DFT results

- (010)-oriented UAg2Tl2Se4 surface (C2/m, no. 12), 4.2 Å thick: DFT (r2SCAN) (remark: doubtful: it includes the strain energy of another functional's geometry) surface energy 0.42 J/m2
- ordered Zr0.5Ti1.5Ge (Fmm2, no. 42): MS-PBEl computed Eg 0.00 eV
- 1T-titanium diselenide, Cd_Ti center, 1 out of 9: HSE12s density of states N(E) averaged over approximately EF ± 0.4 eV 0.231 states/eV per atom
- CaGa2O4 (calcium gallate) (Fd-3m, no. 227), Na_Ca center, 1 out of 4: DFT (PBEsol) ΔE_sub 4.62 eV
- AuCu2InSn4 (P-3m1, no. 164): DFT (r2SCAN) density of states N(E) averaged over approximately EF ± 0.4 eV 0.395 states/eV per atom
- ScAgSnS4 (Imma, no. 74), neutral Ag_Sn center, 28-atom simulation cell: hybrid DFT (HSE06) computed widest band gap in the vicinity of the Fermi level 0.320 eV, computed highest occupied to lowest unoccupied eigenvalue gap 0.000 eV
- Sr2ZnGa3Al4 (P-4m2, no. 115), neutral Ga_Al center (site 1 of 3), vs. pure elements, 40 atoms/cell: DFT (r2SCAN) formation enthalpy -0.04 eV
- Ti3Mn2 (P4/mmm), Cd substituting for Mn (site 1 of 2), 1 in 16: BEEF-vdW (remark: doubtful: it includes the strain energy of another functional's geometry) ΔE_sub 1.34 eV
- (110)-oriented Zr4AuAg surface (P4/mmm, no. 123), 6.9 Å thick: SG4 work function Φ 3.64 eV
- Mg3Lu2ScN3O3 (C2/m): DFT (PBEsol) heat of formation -2.26 eV/atom
- Cs2ScTlI6 (R-3, no. 148), Se_I center, 1 out of 18: WC computed widest band gap in the vicinity of the Fermi level 1.423 eV, computed highest occupied to lowest unoccupied eigenvalue gap 0.267 eV
- β-indium monoselenide (P63/mmc, no. 194), W_Se center, 1 out of 16: DFT-LDA computed highest occupied to lowest unoccupied eigenvalue gap 0.000 eV
- Ga2SSe2 (Cc), neutral Se vacancy (site 1 of 2), 30-atom cell: hybrid DFT (HSE06) mean outward NN displacement Δr around the defect -0.042 Å, maximum host-atom displacement 0.700 Å
- V6GaPd (Pm-3, no. 200): DFT (r2SCAN) density of states N(E) averaged over approximately EF ± 0.4 eV 1.283 states/eV per atom
- MgPt2Pd8 (P-1, no. 2), neutral V_Pd center (site 4 of 4), 33-atom simulation cell: BEEF-vdW density of states N(E) averaged over approximately EF ± 0.4 eV 1.293 states/eV per atom
- Mn3Cu4Ge2, film with its surfaces parallel to the (10-10) planes, approximately 12 Å thick, indexed in the ordered unit cell, with Pd on the outermost Cu sites: hybrid DFT (HSE06) computed Eg 0.00 eV